When the rhombohedral Nb6Mn7 (10-11) surface (space group R-3m, No. 166) (4.1 Å film) is calculated with GGA-PBEsol, the surface energy is 3.17 J m⁻².